Computed values

Compound; Symmetry; System; Functional; Remark; Result
Sc2PAlO6; R3; -; SevenNet-l3i5 (machine-learned potential); without LO-TO splitting; ω_max(Γ) 747 1/cm
RuWO4; I4_1md; -; optB88-vdW; doubtful: the gap is so narrow that the bands may be crossed or inverted; calculated minimum direct band gap 0.516 eV
ZrMo2O8 (zirconium molybdate); C2/m; under uniaxial strain of +0.8% in the [001] direction; TASK; -; electron effective mass m* 1.05 m_e
InGa5BSb7; R3m; -; DFT-PBEsol; -; formation energy 0.0 eV per atom
MgHg2Zn2Te5; C222; -; DFT-HSE06; -; volume 32 Å³/atom
ScAgCu2F8; I-4; biaxially strained by +3.6% in the (001) plane; PBE0; -; highest spin moment of any atom 0.847 Bohr magnetons
Pb2ErSbO6; Fm-3m; -; DFT-PBEsol; -; magnetization M 0.3 Bohr magnetons per atom
CaHfN2; I4_1/amd; -; DFT-PBEsol; -; volume 13 Å³/atom